r2SCAN meta-GGA predicts that BaRe4B4 (P42/n) has a mass density of 12.64 g cm⁻³, an energy relative to the most stable decomposition products of 192 meV per atom, a cohesive energy Ec of 6.46 eV per atom and a N(EF) of 0.49 per eV per atom.
DFT (PBEsol) gives CuNi5S4 (C2) a mass density of 6.14 g cm⁻³, an energy relative to the most stable decomposition products of 21 meV per atom and a N(EF) of 0.43 per eV per atom.
r²SCAN+U gives RhIr2V3O12 (#44) a mass density of 6.27 g cm⁻³ and an energy relative to the most stable decomposition products of 46 meV per atom.
r2SCAN meta-GGA gives La3AgIn2S8 (I-42d) a mass density of 4.80 g cm⁻³, an energy relative to the most stable decomposition products of 46 meV per atom and a cohesive energy Ec of 4.69 eV per atom.